Relaxed structures from a DFT study of these cases:
- cleavage on the (111) plane of ZnSe (F-43m)
- the (111) surface of ZnSe (F-43m)

They can include metastable forms, forms that only their symmetry keeps from distorting, and reference structures, such as a clean host or a free molecule. Many lattices were held, and may come from another functional. Learned potentials proposed many of the starting structures, and made any amorphous part.

A slab (6 Se and 6 Zn atoms), relaxed in r2SCAN with the first 4 atoms held:
12
Lattice="4.0077 0 0 2.0038 3.4707 0 0 0 29.7" pbc="T T F"
Se 2.004 3.47 12.794
Zn 2.004 1.156 13.613
Se 2.004 1.156 16.067
Zn 4.008 2.313 16.885
Se 1.997 1.152 6.149
Zn 4 2.308 6.977
Se 4.009 2.314 9.517
Zn 0.002 0 10.258
Se 4.007 2.313 19.415
Zn 2.004 3.469 20.159
Se 0.004 0.001 22.756
Zn 2.007 1.158 23.301

A slab (24 Se and 24 Zn atoms), relaxed in r2SCAN with the first 16 atoms held:
48
Lattice="8.0153 0 0 4.0077 6.9415 0 0 0 29.7" pbc="T T F"
Se 0 0 12.794
Se 4.008 0 12.794
Se 2.004 3.471 12.794
Se 6.011 3.471 12.794
Zn 2.004 1.157 13.613
Zn 6.011 1.157 13.613
Zn 4.008 4.628 13.613
Zn 8.015 4.628 13.613
Se 2.004 1.157 16.067
Se 6.011 1.157 16.067
Se 4.008 4.628 16.067
Se 8.015 4.628 16.067
Zn 4.008 2.314 16.885
Zn 8.015 2.314 16.885
Zn 6.011 5.785 16.885
Zn 10.019 5.785 16.885
Se 2.004 1.157 6.153
Se 6.011 1.157 6.153
Se 4.008 4.628 6.153
Se 8.015 4.628 6.153
Zn 4.008 2.314 6.98
Zn 8.015 2.314 6.98
Zn 6.011 5.785 6.98
Zn 10.019 5.785 6.98
Se 4.008 2.314 9.519
Se 8.015 2.314 9.519
Se 6.011 5.785 9.519
Se 10.019 5.785 9.519
Zn 0 0 10.258
Zn 4.008 0 10.258
Zn 2.004 3.471 10.258
Zn 6.011 3.471 10.258
Se 4.008 2.314 19.417
Se 8.015 2.314 19.417
Se 6.011 5.785 19.417
Se 10.019 5.785 19.417
Zn 0 0 20.157
Zn 4.008 0 20.157
Zn 2.004 3.471 20.157
Zn 6.011 3.471 20.157
Se 0 0 22.754
Se 4.008 0 22.754
Se 2.004 3.471 22.754
Se 6.011 3.471 22.754
Zn 2.004 1.157 23.297
Zn 6.011 1.157 23.297
Zn 4.008 4.628 23.297
Zn 8.015 4.628 23.297

A slab (24 Se and 24 Zn atoms), relaxed in r2SCAN with the first 8 atoms held:
48
Lattice="8.0153 0 0 4.0077 6.9415 0 0 0 33" pbc="T T F"
Se 2.004 1.157 16.067
Se 6.011 1.157 16.067
Se 4.008 4.628 16.067
Se 8.015 4.628 16.067
Zn 4.008 2.314 16.885
Zn 8.015 2.314 16.885
Zn 6.011 5.785 16.885
Zn 10.019 5.785 16.885
Se 2.012 1.158 6.216
Se 6.021 3.473 6.195
Zn 4.021 2.317 7.193
Zn 8.019 2.321 7.195
Zn 6.019 5.781 7.194
Se 10.027 5.788 9.275
Se 4.01 2.313 9.596
Se 8.029 2.314 9.597
Se 6.019 5.794 9.597
Zn 10.028 3.606 10.324
Zn 8.138 6.877 10.324
Zn 11.916 6.878 10.324
Zn 6.019 3.473 10.373
Se 8.014 0 12.783
Se 2.012 3.482 12.782
Se 6.018 3.474 12.822
Se 8.025 6.94 12.784
Zn 6.015 1.15 13.607
Zn 2.008 1.163 13.599
Zn 4.007 4.637 13.618
Zn 8.032 4.634 13.615
Se 3.952 2.371 19.344
Se 10.04 5.704 19.345
Se 6.033 5.797 19.325
Se 7.996 2.303 19.351
Zn 4.069 0.034 20.025
Zn 5.998 3.475 20.132
Zn 4.003 6.926 20.129
Zn 9.936 3.419 20.361
Se 4.191 0.106 22.432
Se 5.969 3.472 22.58
Se 3.99 6.903 22.578
Se 9.797 3.343 22.924
Zn 3.848 4.535 22.933
Zn 2.102 0.756 23.524
Zn 7.711 4.916 23.527
Zn 6.097 1.201 23.622
Se 6.514 6.08 25.441
Zn 4.431 0.246 25.92
Se 6.355 1.352 25.965

A slab (24 Se and 24 Zn atoms), relaxed in r2SCAN with the first 16 atoms held:
48
Lattice="8.0153 0 0 4.0077 6.9415 0 0 0 29.7" pbc="T T F"
Se 0 0.001 12.794
Se 4.007 0.001 12.794
Se 2.003 3.471 12.794
Se 6.011 3.471 12.794
Zn 2.003 1.158 13.613
Zn 6.011 1.158 13.613
Zn 4.007 4.628 13.613
Zn 8.015 4.628 13.613
Se 2.003 1.158 16.067
Se 6.011 1.158 16.067
Se 4.007 4.628 16.067
Se 8.015 4.628 16.067
Zn 4.007 2.314 16.885
Zn 8.015 2.314 16.885
Zn 6.011 5.785 16.885
Zn 10.019 5.785 16.885
Se 2.006 1.159 6.209
Se 6.014 1.159 6.209
Se 4.01 4.63 6.209
Se 8.018 4.63 6.209
Zn 4.009 2.315 7.031
Zn 8.017 2.315 7.031
Zn 6.013 5.786 7.031
Zn 10.02 5.786 7.032
Se 4.011 2.317 9.531
Se 8.019 2.317 9.531
Se 6.015 5.788 9.531
Se 10.023 5.788 9.532
Zn 0.004 0.003 10.322
Zn 4.011 0.003 10.322
Zn 2.008 3.474 10.322
Zn 6.015 3.474 10.322
Se 3.991 2.305 19.341
Se 8.008 2.308 19.34
Se 6.002 5.782 19.34
Se 10.011 5.781 19.36
Zn 5.997 3.463 20.126
Zn 0.005 0.004 20.201
Zn 10.006 3.453 20.202
Zn 7.993 6.94 20.202
Se 6.001 3.465 22.635
Se 0.151 0.088 22.668
Se 3.835 0.088 22.669
Zn 6.001 0.998 22.747
Se 1.993 3.279 22.669
Zn 3.864 4.699 22.747
Zn 8.138 4.699 22.748
Zn 2.019 1.166 25.342

A slab (24 Se and 24 Zn atoms), relaxed in r2SCAN with the first 12 atoms held:
48
Lattice="8.0153 0 0 4.0077 6.9415 0 0 0 32.1" pbc="T T F"
Se 0 0 15.249
Se 4.008 0 15.249
Se 2.004 3.471 15.249
Se 6.011 3.471 15.249
Zn 2.004 1.157 16.067
Zn 6.011 1.157 16.067
Zn 4.008 4.628 16.067
Zn 8.015 4.628 16.067
Se 2.004 1.157 18.521
Se 6.011 1.157 18.521
Se 4.008 4.628 18.521
Se 8.015 4.628 18.521
Zn 9.992 3.484 7.863
Se 5.992 1.165 8.541
Se 1.981 1.229 8.649
Se 8.041 4.61 8.647
Se 3.933 4.601 8.652
Zn 5.984 5.799 9.404
Zn 4.125 2.239 9.59
Zn 7.854 2.251 9.589
Zn 9.993 5.952 9.588
Se 5.989 5.787 11.876
Se 3.996 2.312 12.02
Se 7.996 2.312 12.017
Se 9.998 5.783 12.017
Zn 5.998 3.482 12.795
Zn 10.003 3.466 12.797
Zn 7.989 6.934 12.795
Zn 12.004 6.936 12.796
Zn 4.008 2.314 19.329
Zn 8.016 2.314 19.33
Zn 6.012 5.783 19.329
Zn 10.02 5.783 19.362
Se 4.023 2.314 21.778
Se 8.037 2.314 21.781
Se 6.029 5.792 21.781
Se 10.033 5.787 21.818
Zn 6.031 3.475 22.574
Zn 0.036 0.013 22.656
Zn 4.007 0.016 22.656
Zn 2.026 3.453 22.653
Se 0.189 0.1 25.113
Se 3.868 0.103 25.115
Se 2.029 3.285 25.112
Se 6.039 3.477 25.072
Zn 6.037 1.001 25.172
Zn 3.892 4.713 25.168
Zn 8.183 4.717 25.171
